Computed values

crystal, symmetry, case, theory, remark, formation energy with Fermi level in mid gap [eV]
ZnSe2O5, Pbcn, "In on Zn's site, in equilibrium with the phases into which the crystal would decompose", r²SCAN with HSE06 band edges, further charges may be stable, 0.75